Computed values

Calculations on the Pt3Sn(111)/scheelite-structured CaMoO4(112) interface with r²SCAN+rVV10 yield a spacing of 1.60 Å. Calculations on the Zr(0001)/rhombohedral oxyfluoride-structured YOF(0001) interface with r²SCAN+rVV10 yield a spacing of 1.23 Å. Calculations on the Co(0001)/thortveitite-structured Y2Si2O7(110) interface with r²SCAN+rVV10 yield a spacing of 2.17 Å. With r²SCAN+rVV10, we obtain for Al(111) on ZrO2(001) (baddeleyite structure) a spacing of 1.73 Å. With r²SCAN+rVV10, we obtain for the Cu(001)/TiO2-terminated cubic perovskite-structured BaTiO3(001) interface a spacing of 2.02 Å. With r²SCAN+rVV10, we obtain for the Cu3Au(111)/X1 oxyorthosilicate-structured La2SiO5(−101) interface a spacing of 1.96 Å. Calculations on the Ru(0001)/wolframite-structured MgWO4(−111) interface with r²SCAN+rVV10 yield a spacing of 1.73 Å. Calculations on the Au(001)/rhombohedral perovskite-structured LaAlO3(10−10) interface with r²SCAN+rVV10 yield a spacing of 1.99 Å.